Calculated properties

formula, symmetry, system, functional, result
A15 Nb3Pt, Pm-3n, "W substituting for Nb, 1 in 24", DFT-PBEsol, density of states within about 0.4 eV of the Fermi energy 1.090 states/eV per atom
Cu4In3Sn, Pmm2, -, MS-PBEl, density of states within about 0.4 eV of the Fermi energy 0.312 states/eV per atom
tetragonal Zn4SSePo2, "I-42m, tetragonal", -, DFT-PBEsol, polycrystalline shear modulus in the Voigt-Reuss-Hill approximation 22.54 GPa; isotropic Young's modulus in the Voigt–Reuss–Hill (VRH) scheme 59.35 GPa; C11 74.20 GPa; C12 44.98 GPa; C13 43.71 GPa; C33 72.56 GPa
Au5Ag6Ga, Immm, "(001) surface, 11.9 Å film", MACE-MPA-0 (machine-learned potential), surface energy γ 0.8 J/m2